[transition-state theory on rev-vdW-DF2//r2SCAN+rVV10] clean TiN(100) surface, reaction MoCl5 → MoCl4* + Cl* at a full inhibitor layer of p-toluidine (bound by toluidine → C7H8N* + ½ H2; 5.6 per nm²), 1.78 nm² supercell, gas pressure 10 Pa (remark: not checked against measurements; from a constrained structure, not a true saddle; the top may be a constrained point on the way into the layer; with estimated vibrations): log10 of the reaction probability at 400 °C = -53.3
[transition-state theory on rev-vdW-DF2//r2SCAN+rVV10] clean W(110), reaction Hf(NMe2)4 → C8H23HfN4* + H* (by C-H scission; Hf(NMe2)4 = tetrakis(dimethylamido)hafnium) at a full inhibitor layer of (dimethylamino)dimethyl(octyl)silane (bound by SiMe2(nOct)(NMe2) → SiC11H26N* + CH3*; 1.3 per nm²), 1.48 nm² supercell, gas pressure 10 Pa (remark: not checked against measurements; with estimated vibrations): log10 of the reaction probability at 250 °C = -13.6
[transition-state theory on r2SCAN+rVV10] clean Cu(111), reaction [C2H5S]* + Ru(EtCp)2 → EtCp* + [C2H5S]Ru(EtCp) (Ru(EtCp)2 = bis(ethylcyclopentadienyl)ruthenium) at a full inhibitor layer of ethanethiol (bound by EtSH → C2H5S* + ½ H2; 6.1 per nm²), 1.48 nm² supercell, gas pressure 10 Pa (remark: not checked against measurements; a higher saddle may lie on the way; a surface atom is drawn up, over an unknown barrier; an inhibitor lifts off the surface, over an unknown barrier; from a constrained structure, not a true saddle; with estimated vibrations): log10 of the reaction probability at 250 °C = -40.9
[transition-state theory on rev-vdW-DF2//r2SCAN+rVV10] clean Mo(110), reaction MoO2Br2 → MoO2Br* + Br* at a full inhibitor layer of butanethiol (bound by BuSH → C4H9S* + ½ H2; 5.9 per nm²), 1.54 nm² supercell, gas pressure 10 Pa (remark: not checked against measurements; from a constrained structure, not a true saddle; the inhibitors move aside, over an unknown barrier; the top may be a constrained point on the way into the layer; with estimated vibrations): log10 of the reaction probability at 400 °C = -17.1
[transition-state theory on r2SCAN+rVV10] clean Ru(0001), reaction [C6H15O3Si]* + Ru(PhEt)(Et-chd) → [C6H15O3Si]Ru(PhEt)* + Et-chd (Ru(PhEt)(Et-chd) = (1-ethyl-1,4-cyclohexadiene)(ethylbenzene)ruthenium) at a full inhibitor layer of trimethoxy(propyl)silane (bound by Si(nPr)(OMe)3 → SiC6H15O3* + ½ H2; 1.9 per nm²), 1.57 nm² supercell, gas pressure 10 Pa (remark: not checked against measurements; from a constrained structure, not a true saddle; the products lie above the transition state; with estimated vibrations): log10 of the reaction probability at 250 °C = -20.5
[transition-state theory on HSE06-D3(BJ)//r2SCAN+rVV10] amorphous HfO₂ surface with an OH density of 6.7 nm⁻², reaction O-H* + MoCl5 → O-MoCl4* + HCl at a full inhibitor layer of acetylacetone (enol) (bound by Hacac + OH* → C5H7O2* + H2O; 3.3 per nm²), 1.19 nm² supercell, gas pressure 10 Pa (remark: not checked against measurements; from a constrained structure, not a true saddle; one patch of a glass that a learned potential made; with estimated vibrations): log10 of the reaction probability at 400 °C = -5.8
[transition-state theory on r2SCAN+rVV10] amorphous Al2O3 with 7.2 OH per nm², reaction O-H* + WCl5 → O-WCl4* + HCl at a full inhibitor layer of acetylacetone (enol) (bound by Hacac + OH* → C5H7O2* + H2O; 3.6 per nm²), less one molecule per cell,, 1.11 nm² cell, gas at 10 Pa (remark: not checked against measurements; from a constrained structure, not a true saddle; one patch of a glass that a learned potential made; the slab has a lower form; the top may be a constrained point on the way into the layer; with estimated vibrations): log10 of the reaction probability at 400 °C = -0.4
[transition-state theory on r2SCAN+rVV10] (101) face of α-cristobalite (SiO₂) bearing 4.9 single silanol groups per square nanometer, reaction O-H* + MoCl5 → O-MoCl4* + HCl, 1.63 nm² supercell, gas pressure 10 Pa (remark: this method missed its lab check on sticking probabilities; a lower path may exist; a proton moves first, over the path's highest saddle): log10 of the reaction probability at 250 °C = -1.9